Simulation summary

When HfMoCo4 (space group F-43m) is calculated with PBEsol+SOC, the density of states N(E) averaged over approximately EF ± 0.2 eV is 1.643 states/eV per atom.